Calculated properties

cadmium chloride (CdCl2), atomically thin sheet, +1.6% biaxial strain in its plane by LAK -> strain energy per atom 2.092 meV/atom, average in-plane stress σ2D (+ tensile, − compressive) 0.605 N/m
HInO2 in Pmn21, -3.6% biaxial strain in the (001) plane, other dimensions held by r2SCAN+D4 -> strain energy per atom 30.17 meV/atom, average of the two in-plane principal stresses (tension taken as positive) -13.94 GPa
indium gallium copper oxide (InGaCuO4) in R3m, -0.75% uniaxial strain along [11-20] by PET-OMat-S (machine-learned potential) -> strain energy per atom 0.214 meV/atom, applied uniaxial stress (σ > 0 for tension) -0.743 GPa
CdGeS2 in I4/mcm, +1.2% biaxial strain in the (001) plane by revTPSS (remark: doubtful: it includes the strain energy of another functional's geometry) -> strain energy per atom -0.542 meV/atom
SnSb2Te4, sheet, +3% biaxial strain in its plane by r²SCAN -> strain energy per atom 13.54 meV/atom, average in-plane stress σ2D (+ tensile, − compressive) 2.910 N/m
AlSbO4 in P3121, +1.5% biaxial strain in the (0001) plane by PET-OMAD-S (machine-learned potential) -> strain energy per atom 0.849 meV/atom, average of the two in-plane principal stresses (tension taken as positive) 0.568 GPa
NbMo3S8 in Imm2, -0.8% uniaxial strain along [100] by PBE+D3(BJ) -> strain energy per atom 0.833 meV/atom, applied uniaxial stress (σ > 0 for tension) -1.691 GPa
tin hafnium oxide (SnHf3O8) in P3m1, -3% biaxial strain in the (10-10) plane by MACE-MPA-0+D3(BJ) (machine-learned potential) -> strain energy per atom 0.880 meV/atom, average of the two in-plane principal stresses (tension taken as positive) -0.961 GPa
Ni3PtGe2Si2 in Pm, +1.5% biaxial strain in the (001) plane by SevenNet-0 (machine-learned potential) -> strain energy per atom 2.605 meV/atom, average of the two in-plane principal stresses (tension taken as positive) 2.021 GPa
CuSb4AlTe8 in C2/m, +1% uniaxial strain along [010] by rev-vdW-DF2 -> strain energy per atom 0.435 meV/atom, applied uniaxial stress (σ > 0 for tension) 0.492 GPa
cubic Cs3AlF6 in Fm-3m, +1% uniaxial strain along [111] by RPBE -> strain energy per atom 0.033 meV/atom, applied uniaxial stress (σ > 0 for tension) 0.042 GPa
ordered CdS0.25Se0.25Te0.5 in Pm, +3% biaxial strain in the (001) plane, other dimensions held by PET-OMat-S (machine-learned potential) -> strain energy per atom 15.30 meV/atom, average of the two in-plane principal stresses (tension taken as positive) 2.381 GPa
manganese zinc oxide (MnZnO2) in P3m1, +3% biaxial strain in the (0001) plane, other dimensions held by rigid-ion Morse (force field) -> strain energy per atom 16.95 meV/atom, average of the two in-plane principal stresses (tension taken as positive) 6.630 GPa
Ga3N2Sb in P3m1, +0.75% biaxial strain in the (0001) plane by rev-vdW-DF2 -> strain energy per atom 1.354 meV/atom, average of the two in-plane principal stresses (tension taken as positive) 1.854 GPa
ordered In0.5Ga0.5Se0.5Te0.5 in Cm, +1.5% biaxial strain in the (100) plane by PBE+D3(BJ) -> strain energy per atom 2.631 meV/atom, average of the two in-plane principal stresses (tension taken as positive) 1.026 GPa
PdN6H12O4 in C2/m, +3.6% biaxial strain in the (001) plane, other dimensions held by r2SCAN+rVV10 -> strain energy per atom 2.118 meV/atom, average of the two in-plane principal stresses (tension taken as positive) 1.612 GPa